pristine Cu(111), C atom (bonded to 2 O and C) of intact adsorbed acetic acid, surface coverage 1.14 nm⁻²; PBEsol ΔSCF on r2SCAN+rVV10 geometries; core-level C 1s binding energy (from the Fermi level, calibrated to one measured line): 287.75 eV